Calculated properties

polar orthorhombic Hf₀.₅Zr₀.₅O₂ (space group Pca2_1) with 12.5% of the cations replaced by Nb and 6.25% of the anions replaced by N, zero stress, single Hf₁₄Zr₁₄Nb₄O₆₀N₄ SQS, single domain, axis 1 ∥ long axis, axis 3 ∥ P (fluorite reference) by LDA (remark: not checked against measurements) => e33 piezoelectric coefficient -1.43 C m⁻², e31 piezoelectric coefficient -1.46 C m⁻², e32 piezoelectric coefficient -1.58 C m⁻², e15 piezoelectric coefficient -0.28 C m⁻², e24 piezoelectric coefficient 0.80 C m⁻²
polar o-ZrO₂ with 3.12% of the cations replaced by Ba and 1.56% of the O sites left vacant as compensation, ε_biax = +2%, (111) film, one Zr₃₁BaO₆₃ SQS, monodomain, axes: 1 long, 3 along P (P = 0 in fluorite) by LDA (remark: not checked against measurements) => e33 piezoelectric coefficient -1.51 C m⁻², e31 piezoelectric coefficient -1.56 C m⁻², e32 piezoelectric coefficient -1.90 C m⁻², e15 piezoelectric coefficient -0.29 C m⁻², e24 piezoelectric coefficient 0.71 C m⁻²
wurtzite-type GaN with erbium substituted on 25% of the cation sites, cell and ions relaxed to zero stress, one Ga₃₆Er₁₂N₄₈ SQS cell, single ferroelectric domain by LDA (remark: not checked against measurements) => e33 piezoelectric coefficient 1.64 C m⁻², e31 piezoelectric coefficient -0.62 C m⁻², e15 piezoelectric coefficient -0.33 C m⁻², piezoelectric modulus e31,f of a laterally clamped film -1.41 C m⁻²
polar orthorhombic (Pca21) HfO2 with Si on 3.12% of the cation sites, stress-free, one quasi-random Hf31SiO64 cell, single domain, axis 1 the long one and 3 along the polarization as counted from fluorite by LDA (remark: not checked against measurements) => e33 piezoelectric coefficient -1.56 C m⁻², e31 piezoelectric coefficient -1.69 C m⁻², e32 piezoelectric coefficient -1.50 C m⁻², e15 piezoelectric coefficient -0.31 C m⁻², e24 piezoelectric coefficient 0.79 C m⁻²
wurtzite-type Al₀.₇₅Sc₀.₂₅N with lanthanum substituted on 8.33% of the cation sites, single-domain (0001) epitaxial film, -1% biaxial strain, alloy modeled by one Al₃₂Sc₁₂La₄N₄₈ SQS by LDA (remark: not checked against measurements) => e33 piezoelectric coefficient 2.33 C m⁻², e31 piezoelectric coefficient -0.72 C m⁻², e15 piezoelectric coefficient -0.55 C m⁻², piezoelectric modulus e31,f of a laterally clamped film -1.94 C m⁻²
wz-AlN:Mg,Hf with 16.7% Mg and 16.7% Hf as percentages of all cation sites, single-domain (0001) epitaxial film, +2% biaxial strain, alloy modeled by one Al₃₂Mg₈Hf₈N₄₈ SQS by r2SCAN+rVV10 (remark: not checked against measurements) => e33 piezoelectric coefficient 3.10 C m⁻², e31 piezoelectric coefficient -0.64 C m⁻², e15 piezoelectric coefficient -0.15 C m⁻², piezoelectric modulus e31,f of a laterally clamped film -2.75 C m⁻²
polar orthorhombic (Pca21) HfO2 with Sc on 12.5% of the cation sites and compensating vacancies on 3.12% of the O sites, (111) film at -2% biaxial strain, one quasi-random Hf28Sc4O62 cell, single domain, axis 1 the long one and 3 along the polarization as counted from fluorite by PBEsol (remark: not checked against measurements) => e33 piezoelectric coefficient -0.92 C m⁻², e31 piezoelectric coefficient -0.30 C m⁻², e32 piezoelectric coefficient -1.21 C m⁻², e15 piezoelectric coefficient 0.13 C m⁻², e24 piezoelectric coefficient 0.65 C m⁻²
wurtzite-type ZnO with magnesium substituted on 66.7% of the cation sites, cell and ions relaxed to zero stress, one Mg₃₂Zn₁₆O₄₈ SQS cell, single ferroelectric domain by r2SCAN (remark: not checked against measurements) => e33 piezoelectric coefficient 1.59 C m⁻², e31 piezoelectric coefficient -0.65 C m⁻², e15 piezoelectric coefficient -0.43 C m⁻², piezoelectric modulus e31,f of a laterally clamped film -1.60 C m⁻²
wurtzite-type Ga₀.₇₅Sc₀.₂₅N with aluminum substituted on 33.3% of the cation sites, cell and ions relaxed to zero stress, one Ga₂₀Al₁₆Sc₁₂N₄₈ SQS cell, single ferroelectric domain by LDA (remark: not checked against measurements) => e33 piezoelectric coefficient 1.96 C m⁻², e31 piezoelectric coefficient -0.64 C m⁻², e15 piezoelectric coefficient -0.30 C m⁻², piezoelectric modulus e31,f of a laterally clamped film -1.63 C m⁻²
cation-codoped polar orthorhombic HfO₂ containing Al (3.12% of cation sites) and Nb (3.12% of cation sites), zero stress, single Hf₃₀AlNbO₆₄ SQS, single domain, axis 1 ∥ long axis, axis 3 ∥ P (fluorite reference) by r2SCAN (remark: not checked against measurements) => e33 piezoelectric coefficient -1.41 C m⁻², e31 piezoelectric coefficient -2.37 C m⁻², e32 piezoelectric coefficient -1.63 C m⁻², e15 piezoelectric coefficient -0.41 C m⁻², e24 piezoelectric coefficient 0.67 C m⁻²
wz-AlN:Zn,Si with 16.7% Zn and 16.7% Si as percentages of all cation sites, single-domain (0001) epitaxial film, -3% biaxial strain, alloy modeled by one Al₃₂Zn₈Si₈N₄₈ SQS by LDA (remark: not checked against measurements) => e33 piezoelectric coefficient 0.87 C m⁻², e31 piezoelectric coefficient -0.79 C m⁻², e15 piezoelectric coefficient -0.58 C m⁻², piezoelectric modulus e31,f of a laterally clamped film -1.02 C m⁻²
wurtzite AlN with Mg on 16.7% of the cation sites and Si on 16.7% of the cation sites, (0001) film at 0% biaxial strain, one quasi-random Al32Mg8Si8N48 cell, single domain by PBEsol (remark: not checked against measurements) => e33 piezoelectric coefficient 1.51 C m⁻², e31 piezoelectric coefficient -0.61 C m⁻², e15 piezoelectric coefficient -0.34 C m⁻², piezoelectric modulus e31,f of a laterally clamped film -1.10 C m⁻²
polar o-ZrO₂ with 3.12% of the cations replaced by Be and 1.56% of the O sites left vacant as compensation, ε_biax = -2%, (111) film, one Zr₃₁BeO₆₃ SQS, monodomain, axes: 1 long, 3 along P (P = 0 in fluorite) by LDA (remark: not checked against measurements) => e33 piezoelectric coefficient -2.66 C m⁻², e31 piezoelectric coefficient -0.91 C m⁻², e32 piezoelectric coefficient -1.87 C m⁻², e15 piezoelectric coefficient -0.04 C m⁻², e24 piezoelectric coefficient 0.72 C m⁻²
wurtzite Al0.67Sc0.33N with Lu on 8.33% of the cation sites, stress-free, one quasi-random Al28Sc16Lu4N48 cell, single domain by r2SCAN (remark: not checked against measurements) => e33 piezoelectric coefficient 2.54 C m⁻², e31 piezoelectric coefficient -0.71 C m⁻², e15 piezoelectric coefficient -0.23 C m⁻², piezoelectric modulus e31,f of a laterally clamped film -2.44 C m⁻²
wz-GaN:Mg,Zr with 16.7% Mg and 16.7% Zr as percentages of all cation sites, single-domain (0001) epitaxial film, -2% biaxial strain, alloy modeled by one Ga₃₂Mg₈Zr₈N₄₈ SQS by LDA (remark: not checked against measurements) => e33 piezoelectric coefficient 1.37 C m⁻², e31 piezoelectric coefficient -0.65 C m⁻², e15 piezoelectric coefficient -0.45 C m⁻², piezoelectric modulus e31,f of a laterally clamped film -1.24 C m⁻²
wurtzite ZnO with Ca on 33.3% of the cation sites, stress-free, one quasi-random Zn32Ca16O48 cell, single domain by r2SCAN+rVV10 (remark: not checked against measurements) => e33 piezoelectric coefficient 1.89 C m⁻², e31 piezoelectric coefficient -0.67 C m⁻², e15 piezoelectric coefficient -0.42 C m⁻², piezoelectric modulus e31,f of a laterally clamped film -2.25 C m⁻²
wurtzite Al0.75Sc0.25N with Y on 8.33% of the cation sites, (0001) film at +3% biaxial strain, one quasi-random Al32Sc12Y4N48 cell, single domain by r2SCAN (remark: not checked against measurements) => e33 piezoelectric coefficient 3.13 C m⁻², e31 piezoelectric coefficient -0.63 C m⁻², e15 piezoelectric coefficient -0.10 C m⁻², piezoelectric modulus e31,f of a laterally clamped film -2.85 C m⁻²
N-doped Pca2₁ Hf₀.₅Zr₀.₅O₂ with N substituting on 9.38% of the anion sublattice and compensating O vacancies on 4.69% of O sites, zero stress, single Hf₁₆Zr₁₆O₅₅N₆ SQS, single domain, axis 1 ∥ long axis, axis 3 ∥ P (fluorite reference) by LDA (remark: not checked against measurements; the polar phase is strongly distorted; a more distorted form of the stress-free polar phase is lower) => e33 piezoelectric coefficient -0.69 C m⁻², e31 piezoelectric coefficient 0.59 C m⁻², e32 piezoelectric coefficient -0.83 C m⁻², e15 piezoelectric coefficient 0.17 C m⁻², e24 piezoelectric coefficient 0.75 C m⁻²
polar o-HfO₂ with 6.25% of the cations replaced by Er and 1.56% of the O sites left vacant as compensation, zero stress, single Hf₃₀Er₂O₆₃ SQS, single domain, axis 1 ∥ long axis, axis 3 ∥ P (fluorite reference) by PBEsol (remark: not checked against measurements) => e33 piezoelectric coefficient -1.25 C m⁻², e31 piezoelectric coefficient -1.31 C m⁻², e32 piezoelectric coefficient -1.33 C m⁻², e15 piezoelectric coefficient -0.19 C m⁻², e24 piezoelectric coefficient 0.65 C m⁻²
polar o-Hf₀.₇₅Zr₀.₂₅O₂ with 3.12% of the cations replaced by Sr and 1.56% of the O sites left vacant as compensation, zero stress, single Hf₂₃Zr₈SrO₆₃ SQS, single domain, axis 1 ∥ long axis, axis 3 ∥ P (fluorite reference) by LDA (remark: not checked against measurements) => e33 piezoelectric coefficient -1.56 C m⁻², e31 piezoelectric coefficient -1.10 C m⁻², e32 piezoelectric coefficient -1.54 C m⁻², e15 piezoelectric coefficient -0.15 C m⁻², e24 piezoelectric coefficient 0.65 C m⁻²
wurtzite-type ZnO with magnesium substituted on 16.7% of the cation sites, single-domain (0001) epitaxial film, -3% biaxial strain, alloy modeled by one Zn₄₀Mg₈O₄₈ SQS by LDA (remark: not checked against measurements) => e33 piezoelectric coefficient 1.02 C m⁻², e31 piezoelectric coefficient -0.84 C m⁻², e15 piezoelectric coefficient -0.65 C m⁻², piezoelectric modulus e31,f of a laterally clamped film -1.30 C m⁻²
polar orthorhombic (Pca21) HfO2 with C on 6.25% of the cation sites, stress-free, one quasi-random Hf30C2O64 cell, single domain, axis 1 the long one and 3 along the polarization as counted from fluorite by r2SCAN+rVV10 (remark: not checked against measurements) => e33 piezoelectric coefficient -0.73 C m⁻², e31 piezoelectric coefficient -1.28 C m⁻², e32 piezoelectric coefficient -1.11 C m⁻², e15 piezoelectric coefficient -0.20 C m⁻², e24 piezoelectric coefficient 0.50 C m⁻²
wz-AlN:Sr,Hf with 25% Sr and 25% Hf as percentages of all cation sites, cell and ions relaxed to zero stress, one Al₂₄Sr₁₂Hf₁₂N₄₈ SQS cell, single ferroelectric domain by LDA (remark: not checked against measurements) => e33 piezoelectric coefficient 1.82 C m⁻², e31 piezoelectric coefficient -0.46 C m⁻², e15 piezoelectric coefficient -0.36 C m⁻², piezoelectric modulus e31,f of a laterally clamped film -1.85 C m⁻²
wurtzite AlN with zirconium substituted on 6.25% of cation sites and a compensating cation-vacancy concentration of 2.08% of cation sites, single-domain (0001) epitaxial film, +1% biaxial strain, alloy modeled by one Al₄₄Zr₃N₄₈ SQS by LDA (remark: not checked against measurements) => e33 piezoelectric coefficient 2.44 C m⁻², e31 piezoelectric coefficient -0.63 C m⁻², e15 piezoelectric coefficient -0.26 C m⁻², piezoelectric modulus e31,f of a laterally clamped film -1.65 C m⁻²
polar o-HfO₂ with 6.25% of the cations replaced by Mg and 3.12% of the O sites left vacant as compensation, zero stress, single Hf₃₀Mg₂O₆₂ SQS, single domain, axis 1 ∥ long axis, axis 3 ∥ P (fluorite reference) by PBEsol (remark: not checked against measurements) => e33 piezoelectric coefficient -0.82 C m⁻², e31 piezoelectric coefficient -0.87 C m⁻², e32 piezoelectric coefficient -1.05 C m⁻², e15 piezoelectric coefficient -0.03 C m⁻², e24 piezoelectric coefficient 0.66 C m⁻²
wurtzite Al0.67Sc0.33N with Ca on 4.17% of the cation sites and Si on 4.17% of the cation sites, stress-free, one quasi-random Al28Sc16Si2Ca2N48 cell, single domain by LDA (remark: not checked against measurements) => e33 piezoelectric coefficient 2.63 C m⁻², e31 piezoelectric coefficient -0.72 C m⁻², e15 piezoelectric coefficient -0.30 C m⁻², piezoelectric modulus e31,f of a laterally clamped film -2.65 C m⁻²
w-Al₀.₆₇Sc₀.₃₃N:(Be,O) with Be substituting 4.17% of cations and O substituting 4.17% of anions, cell and ions relaxed to zero stress, one Al₃₀Sc₁₆Be₂N₄₆O₂ SQS cell, single ferroelectric domain by r2SCAN+rVV10 (remark: not checked against measurements) => e33 piezoelectric coefficient 2.62 C m⁻², e31 piezoelectric coefficient -0.66 C m⁻², e15 piezoelectric coefficient -0.22 C m⁻², piezoelectric modulus e31,f of a laterally clamped film -2.29 C m⁻²
wz-GaN:Sr,Ge with 12.5% Sr and 12.5% Ge as percentages of all cation sites, cell and ions relaxed to zero stress, one Ga₃₆Sr₆Ge₆N₄₈ SQS cell, single ferroelectric domain by HSE06 (remark: not checked against measurements) => e33 piezoelectric coefficient 0.65 C m⁻², e31 piezoelectric coefficient -0.30 C m⁻², e15 piezoelectric coefficient -0.30 C m⁻², piezoelectric modulus e31,f of a laterally clamped film -0.50 C m⁻²
wurtzite-type GaN with erbium substituted on 16.7% of the cation sites, cell and ions relaxed to zero stress, one Ga₄₀Er₈N₄₈ SQS cell, single ferroelectric domain by r2SCAN (remark: not checked against measurements) => e33 piezoelectric coefficient 1.22 C m⁻², e31 piezoelectric coefficient -0.51 C m⁻², e15 piezoelectric coefficient -0.30 C m⁻², piezoelectric modulus e31,f of a laterally clamped film -0.99 C m⁻²
polar orthorhombic (Pca21) Hf0.5Zr0.5O2 with Ba on 6.25% of the cation sites and compensating vacancies on 3.12% of the O sites, (111) film at -2% biaxial strain, one quasi-random Hf15Zr15Ba2O62 cell, single domain, axis 1 the long one and 3 along the polarization as counted from fluorite by r2SCAN (remark: not checked against measurements) => e33 piezoelectric coefficient -2.14 C m⁻², e31 piezoelectric coefficient -1.45 C m⁻², e32 piezoelectric coefficient -2.53 C m⁻², e15 piezoelectric coefficient -0.32 C m⁻², e24 piezoelectric coefficient 0.56 C m⁻²
polar o-Hf₀.₅Zr₀.₅O₂ with 6.25% of the cations replaced by Sr and 3.12% of the O sites left vacant as compensation, ε_biax = 0%, (001) film, one Hf₁₅Zr₁₅Sr₂O₆₂ SQS, monodomain, axes: 1 long, 3 along P (P = 0 in fluorite) by r2SCAN+rVV10 (remark: not checked against measurements) => e33 piezoelectric coefficient -1.47 C m⁻², e31 piezoelectric coefficient -1.22 C m⁻², e32 piezoelectric coefficient -1.85 C m⁻², e15 piezoelectric coefficient -0.27 C m⁻², e24 piezoelectric coefficient 0.53 C m⁻²
cation-codoped polar orthorhombic Hf₀.₅Zr₀.₅O₂ containing In (3.12% of cation sites) and Ta (3.12% of cation sites), zero stress, single Hf₁₅Zr₁₅InTaO₆₄ SQS, single domain, axis 1 ∥ long axis, axis 3 ∥ P (fluorite reference) by LDA (remark: not checked against measurements) => e33 piezoelectric coefficient -1.61 C m⁻², e31 piezoelectric coefficient -1.37 C m⁻², e32 piezoelectric coefficient -1.52 C m⁻², e15 piezoelectric coefficient -0.18 C m⁻², e24 piezoelectric coefficient 0.73 C m⁻²